Calculated properties

- amorphous In-Ga-Zn oxide (In:Ga:Zn = 2:1:1), O atom (of a hydroxyl; neighbours Ga at 1.91 Å (which has 4 O), Zn at 2.00 Å (4 O), In at 2.47 Å (7 O); H at 0.981 Å; 0.98 Å from the defect) at interstitial H (charge -1; as a hydroxyl; nearest metals Ga at 2.2 Å, Zn at 2.3 Å, In at 2.4 Å, In at 3.0 Å and In at 3.0 Å): LAK on r2SCAN geometries (remark: such values missed their lab check; a learned potential made the glass; it may ionize in a larger cell; metals trap two of the electrons, and in HSE06 such forms are almost never as stable as charge +1) nuclear quadrupole coupling constant C_Q of ¹⁷O -5.82 MHz, asymmetry parameter η of the electric field gradient tensor 0.25
- amorphous phase of In-Ga-Zn-O with 10:1:1 cation stoichiometry, O atom (bonded to 2 In and 1 Ga; 2.40 Å from the defect) at an O vacancy holding one H (charge -1; as H on metal; the missing O was bonded to 3 In; nearest metals In at 1.8 Å, In at 2.2 Å, In at 2.2 Å, In at 2.9 Å and In at 3.6 Å): LAK on r2SCAN geometries (remark: such values missed their lab check; a learned potential made the glass; it may ionize in a larger cell; metals trap two of the electrons, and in HSE06 such forms are almost never as stable as charge +1) nuclear quadrupole coupling constant C_Q of ¹⁷O 3.23 MHz